HfSe3 [P21/m], electrons | HSE06 + SOC | thermopower S with 1e+18 carriers/cm³ at 600 K -632 uV/K | thermopower S with 1e+19 carriers/cm³ at 600 K -436 uV/K | thermopower S with 1e+20 carriers/cm³ at 600 K -240 uV/K | thermopower S with 1e+21 carriers/cm³ at 600 K -88 uV/K
TlIO3 [R3m], holes in the valence band | r2SCAN + SOC | thermopower S with 1e+18 carriers/cm³ at 600 K 658 uV/K | thermopower S with 1e+19 carriers/cm³ at 600 K 460 uV/K | thermopower S with 1e+20 carriers/cm³ at 600 K 268 uV/K | thermopower S with 1e+21 carriers/cm³ at 600 K 130 uV/K
Ag2HgGeTe3Se [Cm], electrons as charge carriers | HSE06 + SOC | thermopower S with 1e+18 carriers/cm³ at 600 K -340 uV/K | thermopower S with 1e+19 carriers/cm³ at 600 K -199 uV/K | thermopower S with 1e+20 carriers/cm³ at 600 K -106 uV/K
ordered Cd0.5Zn0.5Se [P3m1], electrons as charge carriers | HSE06 + SOC | thermopower S with 1e+18 carriers/cm³ at 600 K -321 uV/K | thermopower S with 1e+19 carriers/cm³ at 600 K -144 uV/K | thermopower S with 1e+20 carriers/cm³ at 600 K -43 uV/K
CuNbF6 [Fm-3m], electrons as charge carriers | HSE06 + SOC (remark: The electrons are so heavy that they may hop rather than move in bands, which the calculation assumes) | thermopower S with 1e+18 carriers/cm³ at 600 K -874 uV/K | thermopower S with 1e+19 carriers/cm³ at 600 K -675 uV/K | thermopower S with 1e+20 carriers/cm³ at 600 K -477 uV/K | thermopower S with 1e+21 carriers/cm³ at 600 K -277 uV/K
Na2PtS2 [Cmc2_1], holes in the valence band | HSE06 + SOC | thermopower S with 1e+18 carriers/cm³ at 600 K 782 uV/K | thermopower S with 1e+19 carriers/cm³ at 600 K 584 uV/K | thermopower S with 1e+20 carriers/cm³ at 600 K 386 uV/K | thermopower S with 1e+21 carriers/cm³ at 600 K 192 uV/K
Ba2InSbSe5 [Cmc2_1], electrons as charge carriers | r2SCAN + SOC | thermopower S with 1e+18 carriers/cm³ at 600 K -495 uV/K | thermopower S with 1e+19 carriers/cm³ at 600 K -308 uV/K | thermopower S with 1e+20 carriers/cm³ at 600 K -167 uV/K | thermopower S with 1e+21 carriers/cm³ at 600 K -48 uV/K
Rb2O2 [Immm], holes in the valence band | r2SCAN + SOC | thermopower S with 1e+18 carriers/cm³ at 600 K 727 uV/K | thermopower S with 1e+19 carriers/cm³ at 600 K 529 uV/K | thermopower S with 1e+20 carriers/cm³ at 600 K 333 uV/K | thermopower S with 1e+21 carriers/cm³ at 600 K 155 uV/K